Computed values

compound; space group; system; method; remark; result
Ga2SeS; Cm; sheet, 1 layer; PBE+D3; -; electron affinity 3.82 eV
Mg2Sn2As3; R3m; (11-20) surface, 8.1 Å film; PBEsol; -; E_vac − E_VBM 4.48 eV
ordered In0.5Ga0.5N; Cm, No. 8; -; PBEsol; -; average volume per atom 13.3 Å3/atom
HfSn3O8; P2/m; neutral O vacancy (site 2 of 4), 24-atom cell, from the pure elements; PBE; -; defect formation enthalpy ΔH_f 3.96 eV
(11-20) layered lithium niobite surface; -; 5.8 Å thick film; PBEsol; -; "average distance from each atom to its closest neighbor 1.963 Å; height difference between the highest and lowest nuclei in the film 4.253 Å; shortest interatomic distance 1.945 Å"
CaMg3F8; Pm-3m, No. 221; -; PBE; doubtful: the cell and its end members may not have kept one structure; formation energy referenced to the Fm-3m phases of CaF2 and MgF2 34.89 meV atom⁻¹
CdZnSnGeO6; R3; -; PBE; -; average volume per atom 12.1 Å3/atom
LiHg3; P63/mmc; (0001) surface, 9.6 Å film; LDA (VWN); doubtful: it includes the strain energy of another functional's geometry; surface energy γ 0.68 J m-2
Ge3SnSi2N8; Pm, No. 6; -; MACE-MPA-0 (machine-learned potential); -; "Voigt–Reuss–Hill shear modulus 63.98 GPa; polycrystalline Young's modulus (Hill) 170.4 GPa; maximum phonon frequency at Γ (simulation cell) 895.9 cm⁻¹"
Si2N2O; Cmc21; (110) surface, 18.8 Å film; PBE+D4; -; electron affinity 2.94 eV
Y2GaAlN4; P2/m, No. 10; lead dopant on a gallium site, substituted fraction x = 1/4; PBEsol; -; "cell parameter a 5.477 Å; cell parameter along the b axis 3.266 Å; c lattice constant 5.630 Å; ⟨d_NN⟩ (dopant site, 6-fold coordination) 2.320 Å; relative variation of the volume per atom 2.691 %"
NbW2MoS8; P-6m2, No. 187; neutral antisite sulfur on the tungsten sublattice, supercell size: 36 atoms, reference: pure elements; vdW-DF; doubtful: it includes the strain energy of another functional's geometry; defect formation enthalpy ΔH_f 6.15 eV
zinc-blende aluminium antimonide; -; arsenic dopant on an antimony site, substituted fraction x = 1/16; PBEsol; -; "cell parameter a 6.125 Å; ⟨d_NN⟩ (dopant site, 4-fold coordination) 2.503 Å; relative variation of the volume per atom -1.489 %"
TiMo3CN3; P3m1, No. 156; tungsten dopant on a molybdenum site (site 1 of 3), dopant: W, 16.7%; PBEsol; -; near-Fermi-level density of states (DOS, window half-width ≈ 0.4 eV) 0.493 states/eV per atom
ordered Ge1.5Sn1.5N4; C2, No. 5; neutral hydrogen interstitial, supercell size: 28 atoms, reference: pure elements; PBE; doubtful: it includes the strain energy of another functional's geometry; defect formation enthalpy ΔH_f 0.47 eV
(100) PdNiSi2 surface; Pmn21, No. 31; 5.1 Å thick film; r2SCAN+rVV10; -; near-Fermi-level density of states (DOS, window half-width ≈ 0.2 eV) 0.351 states/eV per atom